First-principles data

Formula, Space group, Case, Method, Defect formation energy [eV]
tetragonal Ag1 Lu1 Te2, P-42_1m, "neutral Te vacancy (V(Te)), Te-rich limit", r²SCAN+rVV10, 2.9